Ti3Co2PtGeSi2 (Amm2, no. 38) by DFT-LDA (remark: doubtful: it includes the strain energy of another functional's geometry) → ΔE_mix vs. P31m Ti3Co3GeSi2 and P31m Ti3Pt3GeSi2 -0.609 meV/atom